Simulation summary

r2SCAN+rVV10//rev-vdW-DF2 run on the reaction SiHF* → SiH* + F* on W(110) (remark: the same calculation in rev-vdW-DF2 missed its lab check) finished: activation energy (Ea) relative to the adsorbed reactant state = 0.93 eV